Calculated properties

Crystal; System; Functional; Remark; Bader charge of C (ground state) [e]; Bader charge of C (with the core hole, counting its charge) [e]; Adsorbate's gain of Bader electrons with the core hole (which overstates the charge transfer); Range of the initial-state C 1s shifts over the like atoms (highest less lowest) [eV]
pristine (1̄11) facet of m-ZrO₂; "C atom (in C2H6ClSi; bonded to 3 H and Si; one of 2 alike) of reacted SiMe2Cl2 (split into C2H6ClSi (on O and Zr) and Cl (on Zr)), adsorbed at a surface density of 0.75 × 10¹⁴ per cm²"; r2SCAN on r2SCAN+rVV10 geometries; other products may be lower; -0.77; -1.44; 0.14; 0.10